Young's modulus, by material and method

### Sr(NO3)2 (Pa-3)
| source | value | notes |
|---|---|---|
| revPBE+D3 | 29.4 GPa | calculated |
| DFT (r2SCAN) | 37 GPa | calculated |
| LAK | 40.6 GPa | calculated |
| DFT-PBEsol | 35 GPa | calculated |
| DFT (LDA) | 45.6 GPa | calculated |
| hybrid DFT (HSE06) | 29.8 GPa | calculated |
| vdW-DF3-opt2 | 37.5 GPa | calculated |
| PBE0 | 30.2 GPa | calculated |
| measured | 30.9 GPa | 293 K, Hill average of single-crystal elastic constants |
| measured | 36 GPa | 298 K, Hill average of single-crystal elastic constants |

### KTaO3 (Pm-3m)
| source | value | notes |
|---|---|---|
| MACE-MPA-0 (machine-learned potential) | 277 GPa | calculated |
| PET-OMat-S (machine-learned potential) | 297.7 GPa | calculated |
| PET-MAD-S 1.6 (machine-learned potential) | 290.1 GPa | calculated |
| DFT-PBEsol | 319.1 GPa | calculated |
| SCAN | 339 GPa | calculated |
| PBE0 | 339 GPa | calculated |
| DFT (LDA) | 335 GPa | calculated |
| hybrid DFT (HSE06) | 338.1 GPa | calculated |
| measured | 316 GPa | - |

### 4H-SiC (P63mc)
| source | value | notes |
|---|---|---|
| DFT-PBE | 432.3 GPa | calculated |
| SevenNet-0 (machine-learned potential) | 306.9 GPa | calculated |
| PET-OMAD-S (machine-learned potential) | 415.5 GPa | calculated |
| DFT-PBEsol | 436.1 GPa | calculated |
| GFN1-xTB (tight binding) | 331.8 GPa | calculated |
| DFT (LDA) | 451.8 GPa | calculated |
| hybrid DFT (HSE06) | 471.1 GPa | calculated |
| DFT (r2SCAN) | 468 GPa | calculated |
| measured | 440 GPa | 4-layer polytype, ceramic, mixed 4H/6H, powder with 0.22 wt% O, 3.19 g/cm3 |
| measured | 480 GPa | 4H, single crystal, 298 K, p-type layer, doubly-clamped beams, resonant beam frequency |

### Er (P63/mmc)
| source | value | notes |
|---|---|---|
| DFT-PBEsol | 75.6 GPa | calculated |
| revTPSS | 77.8 GPa | calculated |
| rev-vdW-DF2 | 74.2 GPa | calculated |
| r2SCAN+rVV10 | 79 GPa | calculated |
| DFT (LDA) | 73 GPa | calculated |
| revPBE+D3 | 77.5 GPa | calculated |
| MS2 | 78.2 GPa | calculated |
| BEEF-vdW | 74.5 GPa | calculated |
| measured | 73.29 GPa | - |
| measured | 74.8 GPa | hcp |
| measured | 73.3 GPa | 293 K |
| measured | 69.9 GPa | hcp, 298 K |

### orthorhombic CaZrO3 (Pnma)
| source | value | notes |
|---|---|---|
| vdW-DF2 | 212 GPa | calculated |
| HSEsol | 247 GPa | calculated |
| B3LYP | 233 GPa | calculated |
| optB88-vdW | 225 GPa | calculated |
| DFT (LDA) | 239 GPa | calculated |
| DFT-PBE | 218 GPa | calculated |
| DFT (r2SCAN) | 236 GPa | calculated |
| hybrid DFT (HSE06) | 240 GPa | calculated |
| measured | 180 GPa | ceramic |

### Nb5Si3 (I4/mcm)
| source | value | notes |
|---|---|---|
| r2SCAN+rVV10 | 338 GPa | calculated |
| DFT (r2SCAN) | 331 GPa | calculated |
| DFT-PBEsol | 329 GPa | calculated |
| measured | 330 GPa | - |

### zircon-type YVO4
| source | value | notes |
|---|---|---|
| DFT (r2SCAN) | 141 GPa | calculated |
| PET-OMAD-S (machine-learned potential) | 132.3 GPa | calculated |
| r2SCAN+U | 141 GPa | calculated |
| PET-OMat-S+D3(BJ) (machine-learned potential) | 128.5 GPa | calculated |
| hybrid DFT (HSE06) | 142.3 GPa | calculated |
| r2SCAN+rVV10 | 142 GPa | calculated |
| DFT-PBEsol | 135.5 GPa | calculated |
| MACE-MPA-0 (machine-learned potential) | 127 GPa | calculated |
| measured | 133 GPa | - |

### monoclinic ZrO2
| source | value | notes |
|---|---|---|
| DFT (r2SCAN) | 237 GPa | calculated |
| DFT-PBE | 223 GPa | calculated |
| vdW-DF-cx | 231 GPa | calculated |
| DFT-PBEsol | 232.8 GPa | calculated |
| vdW-DF3-opt2 | 228 GPa | calculated |
| HSEsol | 255 GPa | calculated |
| PBE0 | 249 GPa | calculated |
| LAK | 229 GPa | calculated |
| measured | 253 GPa | α |
| measured | 250 GPa | monoclinic |
| measured | 240 GPa | monoclinic, ceramic |

### C (Fd-3m)
| source | value | notes |
|---|---|---|
| DFT (LDA) | 1179 GPa | calculated |
| PET-OMat-S (machine-learned potential) | 1066 GPa | calculated |
| PBE0 | 1209 GPa | calculated |
| MEAM (force field) | 717.5 GPa | calculated |
| DFT-PBEsol | 1138 GPa | calculated |
| PET-OMAD-S (machine-learned potential) | 1031 GPa | calculated |
| DFT-PBE | 1113 GPa | calculated |
| DFT (r2SCAN) | 1171 GPa | calculated |
| measured | 1200 GPa | diamond, approximate value |

### Th (Fm-3m)
| source | value | notes |
|---|---|---|
| DFT (r2SCAN) | 99.8 GPa | calculated |
| measured | 70 GPa | - |
| measured | 80 GPa | 293 K |
| measured | 71 GPa | 298 K |

### InSb-I
| source | value | notes |
|---|---|---|
| HSE06+D3 | 64.1 GPa | calculated |
| r2SCAN0 | 66.4 GPa | calculated |
| DFT (r2SCAN) | 57.44 GPa | calculated |
| AM05 | 54.6 GPa | calculated |
| DFT-PBE | 49.68 GPa | calculated |
| hybrid DFT (HSE06) | 60.1 GPa | calculated |
| DFT (LDA) | 57.7 GPa | calculated |
| PET-MAD-S 1.6 (machine-learned potential) | 55.27 GPa | calculated |
| measured | 61.9 GPa | zincblende, isotropic polycrystal average |

### β′-TaRu
| source | value | notes |
|---|---|---|
| PET-OMat-S (machine-learned potential) | 181.4 GPa | calculated |
| DFT-PBE | 200 GPa | calculated |
| DFT (r2SCAN) | 218 GPa | calculated |
| DFT-PBEsol | 213.6 GPa | calculated |
| measured | 250 GPa | L1_0 |